monoclinic W₂Ta₃Ni [Cm]
functional: DFT (r2SCAN)
average distance from the Ta site to its 12 nearest neighbors: 2.894 Å